Calculated properties

Calculations on substitutional Mn on the B site (MnB) in c-BN with hybrid DFT (HSE06) yield a nearest-neighbor Mn-N distance (charge state +2) of 1.72 Å, a Mn off-site displacement, q = +2 of 0.02 Å, a nearest-neighbor Mn-N distance (charge state +1) of 1.74 Å, a Mn off-site displacement, q = +1 of 0.01 Å, a nearest-neighbor Mn-N distance (charge state 0) of 1.78 Å and a Mn off-site displacement, q = 0 of 0.00 Å.